Simulation summary

When CsCu2PtCl8 (space group R-3) is calculated with r²SCAN+U+rVV10, the electronic density of states at the Fermi level N(E_F) is 0.49 per eV per atom.

When BaRh5P3 (space group Cmcm, #63) is calculated with r2SCAN, the electronic density of states at the Fermi level N(E_F) is 0.35 per eV per atom.

We ran r2SCAN on ZrPd5Sn (space group P4/mmm, #123) and found that its electronic density of states at the Fermi level N(E_F) is 0.26 per eV per atom.

We ran r2SCAN on ordered Zr0.125Ti0.875N (space group Fm-3m, #225) and found that its electronic density of states at the Fermi level N(E_F) is 0.43 per eV per atom.

When CoIr3 (space group P4/mmm, #123) is calculated with r2SCAN, the electronic density of states at the Fermi level N(E_F) is 0.84 per eV per atom.

We ran r2SCAN on Sc2RhGe3 (space group Cm, #8) and found that its electronic density of states at the Fermi level N(E_F) is 0.51 per eV per atom.

We ran r2SCAN on CoNiIr2 (space group C2/m, #12) and found that its electronic density of states at the Fermi level N(E_F) is 0.98 per eV per atom.

We ran r2SCAN on W6Mo (space group R-3, #148) and found that its electronic density of states at the Fermi level N(E_F) is 0.40 per eV per atom.

When HfTi2Ni4As4 (space group Pm) is calculated with r2SCAN, the electronic density of states at the Fermi level N(E_F) is 0.18 per eV per atom.

When SrLa3Ge8 (space group P-4m2, #115) is calculated with r2SCAN, the electronic density of states at the Fermi level N(E_F) is 0.45 per eV per atom.

We ran r2SCAN on Ni6Ge2H (space group Fm-3m) and found that its electronic density of states at the Fermi level N(E_F) is 0.36 per eV per atom.

When LaPt5Si3 (space group Cmcm, #63) is calculated with r2SCAN, the electronic density of states at the Fermi level N(E_F) is 0.30 per eV per atom.

We ran r2SCAN on Nb5SnGe2 (space group I4/mcm, #140) and found that its electronic density of states at the Fermi level N(E_F) is 0.47 per eV per atom.

We ran r2SCAN on Ca4RhCu (space group C2/c, #15) and found that its electronic density of states at the Fermi level N(E_F) is 0.53 per eV per atom.

We ran r2SCAN on BaCu4SnP2 (space group P4/mmm) and found that its electronic density of states at the Fermi level N(E_F) is 0.36 per eV per atom.

When LaSnO (space group P4/nmm, #129) is calculated with r2SCAN, the electronic density of states at the Fermi level N(E_F) is 0.21 per eV per atom.

When WCo2RuP4 (space group P-6m2, #187) is calculated with r2SCAN, the electronic density of states at the Fermi level N(E_F) is 0.40 per eV per atom.

We ran r2SCAN on MgNbRu2 (space group P4/mmm, #123) and found that its electronic density of states at the Fermi level N(E_F) is 0.44 per eV per atom.

We ran r2SCAN on Ta11Al4 (space group P2/m) and found that its electronic density of states at the Fermi level N(E_F) is 0.64 per eV per atom.

When ScHf2Ga9 (space group P4/mmm, #123) is calculated with r2SCAN, the electronic density of states at the Fermi level N(E_F) is 0.29 per eV per atom.

When L12 Fe3Al (space group Pm-3m) is calculated with r2SCAN, the electronic density of states at the Fermi level N(E_F) is 0.38 per eV per atom.

We ran r2SCAN on Ca3MgAu4 (space group P4/mmm, #123) and found that its electronic density of states at the Fermi level N(E_F) is 0.56 per eV per atom.

When Fe2CoRhP2 (space group Pmc2_1, #26) is calculated with r2SCAN, the electronic density of states at the Fermi level N(E_F) is 0.48 per eV per atom.

When MgAuAs (space group F-43m, #216) is calculated with r2SCAN, the electronic density of states at the Fermi level N(E_F) is 0.11 per eV per atom.